TiSi₂ (titanium disilicide) (No. 70), free-standing 0.62 nm thick (010) film, a the shortest and c the longest lattice parameter, 9-atomic-layer film, Si-terminated top and bottom by a cut 0.72 Å above the next Ti layer, H coverage of 4.9 atoms/nm² as an ordered layer on the top face, temperature 300 K, transport direction [100], partitioned by atomic-sphere projection by DFT-r2SCAN -> fraction of the ballistic conductance carried by the adsorbed H atoms 0.5 %, proportion of the total ballistic conductance G_bal in atomic plane 1 from the top (a plane of silicon) 1.9 %, proportion of the total ballistic conductance G_bal in atomic plane 2 from the top (a plane of titanium) 28.3 %, proportion of the total ballistic conductance G_bal in atomic plane 3 from the top (a plane of silicon) 2.6 %, proportion of the total ballistic conductance G_bal in atomic plane 4 from the top (a plane of silicon) 2.0 %, proportion of the total ballistic conductance G_bal in atomic plane 5 from the top (a plane of titanium) 20.8 %
β-Si3N4 (P63/m), Ge on Si's site next to Si on N's site, charge +2, Cs symmetry by RPBE at r2SCAN's lattice -> average Si–N bond length over 3 bonds to the defect Si 1.708 Å